[r2SCAN+rVV10] AgAuIn2Te4 [I-42m]: volume = 33.2 Å³ per atom